Simulation summary

SmTl (Pm$\bar{3}$m, no. 221) / r²SCAN / vib. free energy (50 K) 11 meV atom⁻¹ / vib. free energy (100 K) 0.0 meV atom⁻¹ / vib. free energy (200 K) -37 meV atom⁻¹ / vib. free energy (298 K) -87 meV atom⁻¹ / vib. free energy (600 K) -285 meV atom⁻¹ / vib. free energy (1000 K) -607 meV atom⁻¹
SrB$_4$O$_7$ (Pmn2$_1$, no. 31) / r²SCAN / vib. free energy (50 K) 120 meV atom⁻¹ / vib. free energy (100 K) 119 meV atom⁻¹ / vib. free energy (200 K) 115 meV atom⁻¹ / vib. free energy (298 K) 107 meV atom⁻¹ / vib. free energy (600 K) 57 meV atom⁻¹ / vib. free energy (1000 K) -56 meV atom⁻¹
Ni$_2$PdO$_4$ (Cmmm, no. 65) / r²SCAN+U / vib. free energy (50 K) 68 meV atom⁻¹ / vib. free energy (100 K) 67 meV atom⁻¹ / vib. free energy (200 K) 59 meV atom⁻¹ / vib. free energy (298 K) 45 meV atom⁻¹ / vib. free energy (600 K) -35 meV atom⁻¹ / vib. free energy (1000 K) -197 meV atom⁻¹
Cu$_2$HgSiSeS$_3$ (Cm, no. 8) / r²SCAN / vib. free energy (50 K) 37 meV atom⁻¹ / vib. free energy (100 K) 32 meV atom⁻¹ / vib. free energy (200 K) 12 meV atom⁻¹ / vib. free energy (298 K) -18 meV atom⁻¹ / vib. free energy (600 K) -152 meV atom⁻¹ / vib. free energy (1000 K) -387 meV atom⁻¹
Ba$_3$Sb$_2$P (P$\bar{6}$2m, no. 189) / r²SCAN+rVV10 / vib. free energy (50 K) 18 meV atom⁻¹ / vib. free energy (100 K) 10 meV atom⁻¹ / vib. free energy (200 K) -20 meV atom⁻¹ / vib. free energy (298 K) -61 meV atom⁻¹ / vib. free energy (600 K) -233 meV atom⁻¹ / vib. free energy (1000 K) -522 meV atom⁻¹
thiospinel Ni$_2$CoS$_4$ (Fd$\bar{3}$m, no. 227) / r²SCAN / vib. free energy (50 K) 46 meV atom⁻¹ / vib. free energy (100 K) 44 meV atom⁻¹ / vib. free energy (200 K) 33 meV atom⁻¹ / vib. free energy (298 K) 13 meV atom⁻¹ / vib. free energy (600 K) -91 meV atom⁻¹ / vib. free energy (1000 K) -286 meV atom⁻¹
MgMnO(PO$_4$) (Cc, no. 9) / r²SCAN+U / vib. free energy (50 K) 87 meV atom⁻¹ / vib. free energy (100 K) 86 meV atom⁻¹ / vib. free energy (200 K) 79 meV atom⁻¹ / vib. free energy (298 K) 66 meV atom⁻¹ / vib. free energy (600 K) -7 meV atom⁻¹ / vib. free energy (1000 K) -155 meV atom⁻¹
BaAu2P4 (Fddd) / r²SCAN / vib. free energy (50 K) 36 meV atom⁻¹ / vib. free energy (100 K) 31 meV atom⁻¹ / vib. free energy (200 K) 9 meV atom⁻¹ / vib. free energy (298 K) -23 meV atom⁻¹ / vib. free energy (600 K) -162 meV atom⁻¹ / vib. free energy (1000 K) -404 meV atom⁻¹